First-principles data

Compound; Symmetry; Case; lab value; Theory; Remark; Formation energy per atom [eV/atom]
AlYAg₂; Fm3̄m, #225; -; -; r2SCAN meta-GGA; -; -0.4
hedenbergite (CaFeSi₂O₆); -; ferromagnetically ordered; CaFeSi2O6 (hedenbergite, C2/c): formation enthalpy = -2838.8 kJ/mol, or -2.9422 eV/atom (298.15 K); LAK; doubtful: it includes the strain energy of another functional's geometry; -2.9
Ba₂Pd₄As₃Sb; P4̄m2, #115; -; -; DFT (PBEsol); -; -0.8
La2Sn2Ge; Cmcm; -; -; MS1; doubtful: it includes the strain energy of another functional's geometry; -0.7
Au₄AgCuAl₂; R3̄m, #166; -; -; MACE-MPA-0 (machine-learned potential); -; -0.2
Ba₆MgCu; I4/mmm, #139; -; -; HSE06 hybrid DFT; -; 0.0
CoIr₄Fe₃; I4/mmm, #139; -; -; MACE-MPA-0 (machine-learned potential); -; 0.0
URuGa₅; P4/mmm, #123; -; -; DFT (PBEsol); not the ground state; -0.3
MoCo₂Cu; I4/mmm, #139; -; -; HSE06 hybrid DFT; -; 0.5
AgAuCdO₂; C2/c, #15; -; -; DFT-LDA; doubtful: it includes the strain energy of another functional's geometry; -0.4
CaS₂; C2/c, #15; -; -; HSE06 hybrid DFT; -; -1.4
Co₃Cu; P6₃/mmc, #194; -; -; DFT (PBEsol); -; 0.1